{"compound": "pseudomorphic Fe film on Ir(111)", "system": "3 monolayers", "method": "r²SCAN+rVV10", "E_vac − EF [eV]": 4.50, "nearest-neighbor distance from the first layer to substrate Ir [Å]": 2.60, "mean Bader charge per first-layer atom [e]": 0.32, "layer-resolved Hirshfeld spin moment per atom of the top layer, absolute value [μB]": 3.04, "surface-layer d-band centre with respect to the Fermi level [eV]": -1.25}
{"compound": "gaseous TiF(NH2)⁻", "system": "doublet, anion of: amidofluorotitanium", "method": "r²SCAN-D4//ωB97X-D3(BJ)", "Eel(quartet) − Eel(doublet) [eV]": 0.18}
{"compound": "gas-phase ion-pair formation e⁻ + TaO(OMe) → Ta(OMe)⁺ + O⁻ + e⁻", "method": "PBE0-D3(BJ)//ωB97X-D3(BJ)", "remark": "not checked against measurements; a ground state's spin is unsure", "reaction threshold energy from thermochemistry at 0 K [eV]": 13.05}
{"compound": "reconstructed, initially bare β-Ga2O3(010) surface with 2.9 HF/nm² adsorbed", "system": "1.37 nm² cell", "method": "r²SCAN+rVV10", "remark": "a rebuilt layer, which a real surface needn't reach; from a provisional projection", "bond-averaged F-Ga ICOHP for added F atoms with Ga coordination number 1 [eV]": -6.53, "mean F-Ga bond order (ICOBI) for added F bonded to 1 Ga": 0.59}